{"formula": "Sn4YZr6", "sg": "#166", "xc": "r²SCAN", "states at the Fermi level [per eV per atom]": 0.83}
{"formula": "TiSb3S8", "sg": "R-3m", "xc": "r2SCAN+rVV10", "states at the Fermi level [per eV per atom]": 0.26}
{"formula": "Cu2Na2PuTe4", "sg": "#12", "xc": "r2SCAN+rVV10", "states at the Fermi level [per eV per atom]": 0.36}
{"formula": "AuScZn2", "sg": "#216", "xc": "r²SCAN", "states at the Fermi level [per eV per atom]": 0.39}
{"formula": "Ga3SiY3", "sg": "#44", "xc": "r²SCAN", "states at the Fermi level [per eV per atom]": 0.44}
{"formula": "BaH4Pd2", "sg": "#88", "xc": "r²SCAN", "states at the Fermi level [per eV per atom]": 0.21}
{"formula": "YbPuGe2O7", "sg": "C2", "xc": "r2SCAN+U", "states at the Fermi level [per eV per atom]": 0.71}
{"formula": "Al2AuRh", "sg": "#8", "xc": "r²SCAN", "states at the Fermi level [per eV per atom]": 0.30}
{"formula": "Dy2RhSi3", "sg": "#194", "xc": "r²SCAN", "states at the Fermi level [per eV per atom]": 0.25}
{"formula": "Sc4NiPd", "sg": "F-43m", "xc": "r²SCAN", "states at the Fermi level [per eV per atom]": 1.26}
{"formula": "Ti2V4C3S3", "sg": "C2/c", "xc": "r²SCAN", "states at the Fermi level [per eV per atom]": 0.42}
{"formula": "GdPdSi", "sg": "Pmmn", "xc": "r²SCAN", "states at the Fermi level [per eV per atom]": 0.32}
{"formula": "Au8Cu3In2", "sg": "#65", "xc": "r²SCAN", "states at the Fermi level [per eV per atom]": 0.31}
{"formula": "CaNi4Si2", "sg": "#140", "xc": "r²SCAN", "states at the Fermi level [per eV per atom]": 0.44}
{"formula": "Bi10Se3", "sg": "#166", "xc": "r2SCAN+rVV10", "states at the Fermi level [per eV per atom]": 0.072}
{"formula": "NiPTa2", "sg": "#38", "xc": "r²SCAN", "states at the Fermi level [per eV per atom]": 0.39}